First-principles data

According to PBEsol, TlSiP (space group R3m, no. 160) has an E_f of 0.19 eV per atom. At the r2SCAN level, Mg2Hg6S5Se3 (space group P3m1) (remark: doubtful) shows an E_f of -0.54 eV per atom. According to LDA, SnIn2Se4 (space group R-3m, no. 166) has an E_f of -0.51 eV per atom. At the OFR2 level, Nb3B4 (space group Immm, no. 71) shows an E_f of -0.81 eV per atom. At the MACE-MPA-0 (machine-learned potential) level, MgAl2GeO6 (space group R3, no. 146) shows an E_f of -2.70 eV per atom. According to PET-OMat-S (machine-learned potential), NbV4Ni (space group F-43m, no. 216) has an E_f of 0.15 eV per atom. At the PBEsol level, Au2In2Sb (space group P-3m1, no. 164) shows an E_f of -0.11 eV per atom. At the LDA level, Ba3Mg2Cu2Sb4 (space group P-3m1) shows an E_f of -0.74 eV per atom.